Calculated properties

ωB97X-D3(BJ) predicts that gaseous AuMe3(PMe3)⁺ (doublet, cation of: trimethyl(trimethylphosphine)gold) has a net Hirshfeld charge on the Au atom of 0.47 e, a least positive methyl ligand charge (Hirshfeld) of -0.09 e, a most positive Hirshfeld ligand charge q(CH3) of 0.09 e, a Hirshfeld charge on the trimethylphosphine ligand of 0.45 e, a Hirshfeld spin density on Au of 0.15 and a minimum Hirshfeld spin population of an individual coordinated methyl group of -0.01.
ωB97X-D3(BJ) predicts that gaseous AuMe (name: methylgold) has a net Hirshfeld charge on the Au atom of 0.12 e and a Hirshfeld charge of the methyl ligand of -0.12 e.
ωB97X-D3(BJ) predicts that gaseous Au(CNMe)⁻ (singlet, in loosely held pieces, anion of: (methyl isocyanide)gold) has a net Hirshfeld charge on the Au atom of -0.84 e.